the aqueous conversion of [Ni(NH2OH)(OH)(H2O)4]⁺ (octahedral, triplet, ligand bound by 1 amine N, protonated at O on N) to [Ni(NH2OH)(OH)(H2O)4]⁺ (octahedral, triplet, ligand bound by 1 O on N, protonated at amine N) (ligand, in any protonation state: hydroxylamine) was studied in PBE0-D3(BJ)/SMD//B3LYP-D4 with no outer waters (remark: not checked against measurements), where its standard Gibbs energy change (ΔG°, 25 °C) equals 22.0 kJ mol⁻¹.

the aqueous conversion of [Ba(C2H5O7P2)(H2O)6]⁻ (distorted dodecahedral, singlet, ligand bound by 2 phosphoryl O, protonated at alcohol O and phosphoryl O) to [Ba(C2H5O7P2)(H2O)7]⁻ (capped square antiprismatic, singlet, ligand bound by 2 phosphoryl O, protonated at alcohol O and phosphoryl O) (balanced by liquid water; ligand, in any protonation state: 1-hydroxyethane-1,1-diphosphonate) was studied in PBE0-D3(BJ)/SMD//B3LYP-D4 with no outer waters (remark: not checked against measurements), where its standard Gibbs energy change (ΔG°, 25 °C) equals 13.1 kJ mol⁻¹.

the aqueous conversion of [CrO3(C2H4O2)] (tetrahedral, singlet, ligand bound by 1 carboxyl O, protonated at carboxyl O) to [CrO2(C2H3O2)(OH)] (trigonal bipyramidal, singlet, ligand bound by 2 carboxyl O) (balanced by liquid water; ligand, in any protonation state: acetate) was studied in PBE0-D3(BJ)/SMD//B3LYP-D4 with no outer waters (remark: not checked against measurements), where its standard Gibbs energy change (ΔG°, 25 °C) equals 12.1 kJ mol⁻¹.

Within ωB97M-V/SMD//B3LYP-D4 with 12 explicit outer waters and a learned potential's vibrations, the aqueous conversion of [Bi(CH3N5)2(OH)2(H2O)2]⁺ (octahedral, singlet, ligand bound by 2 ring N, protonated at ring N ×2) to [Bi(CH3N5)2(OH)2(H2O)]⁺ (square pyramidal, singlet, ligand bound by 2 ring N, protonated at ring N ×2) (balanced by liquid water; ligand, in any protonation state: 5-aminotetrazolate) (remark: not checked against measurements; unsure by about 10 kJ/mol) is found to have a standard Gibbs energy change (ΔG°, 25 °C) of 11.0 kJ mol⁻¹.

Within PBE0-D3(BJ)/SMD//B3LYP-D4 with no outer waters, the aqueous conversion of [Pt(C2H7NO)2]²⁺ (square planar, singlet, ligand bound by 2 alcohol OH and 2 amine N, protonated at coordinated alcohol O ×2) to [Pt(C2H7NO)2(H2O)]²⁺ (square planar, singlet, ligand bound by 1 alcohol OH and 2 amine N, protonated at alcohol O and coordinated alcohol O) (balanced by liquid water; ligand, in any protonation state: ethanolamine) (remark: not checked against measurements) is found to have a standard Gibbs energy change (ΔG°, 25 °C) of 5.3 kJ mol⁻¹.

Within LC-ωPBE-D3(BJ)/SMD//B3LYP-D4 with no outer waters, the aqueous conversion of [Pt(C2H6NO)(H2O)2]⁺ (square planar, singlet, ligand bound by 1 alcohol O and 1 amine N) to [Pt(C2H7NO)(OH)(H2O)2]⁺ (square planar, singlet, ligand bound by 1 amine N, protonated at alcohol O) (balanced by liquid water; ligand, in any protonation state: ethanolamine) (remark: not checked against measurements) is found to have a standard Gibbs energy change (ΔG°, 25 °C) of 14.4 kJ mol⁻¹.

Within ωB97M-V/SMD//B3LYP-D4 with no outer waters, the aqueous conversion of [Hf(C6H4O2)2(OH)(H2O)2]⁻ (pentagonal bipyramidal, singlet, ligand bound by 4 phenolic O) to [Hf(C6H4O2)2(OH)(H2O)]⁻ (octahedral, singlet, ligand bound by 4 phenolic O) (balanced by liquid water; ligand, in any protonation state: catecholate) (remark: not checked against measurements) is found to have a standard Gibbs energy change (ΔG°, 25 °C) of -0.1 kJ mol⁻¹.

Within r2SCAN-D4/SMD//B3LYP-D4 with no outer waters, the aqueous conversion of [Ru(C2H5O7P2)(OH)(H2O)2] (octahedral, triplet, ligand bound by 1 alcohol O and 2 phosphoryl O, protonated at phosphoryl O ×2) to [Ru(C2H6O7P2)(OH)2(H2O)] (trigonal bipyramidal, singlet, ligand bound by 1 alcohol O and 1 phosphoryl O, protonated at phosphoryl O ×3) (balanced by liquid water; ligand, in any protonation state: 1-hydroxyethane-1,1-diphosphonate) (remark: not checked against measurements) is found to have a standard Gibbs energy change (ΔG°, 25 °C) of 43.8 kJ mol⁻¹.